Calculated properties

- amorphous HfO2 with 6.7 OH per nm², after adsorbing 5.0 HCl per nm², reaction HCl(g) → HCl(surface, split or whole), 1.20 nm² cell: r2SCAN+rVV10 (remark: not checked against measurements; a rebuilt layer, which a real surface needn't reach; one patch of a glass that a learned potential made) mean reaction energy (from zero up to this coverage) -1.30 eV, mean reaction energy (from 3.3 per nm² up to this coverage) -0.92 eV